Computed values

Task: estimate the r²SCAN+U result for Ni2Co3Te3O16 (space group Cm).
Answer: formation enthalpy -1.02 eV atom⁻¹

Q: What does DFT (r2SCAN) give for Pd3PtAg (space group C2/m)?
A: The formation enthalpy is 0.00 eV atom⁻¹.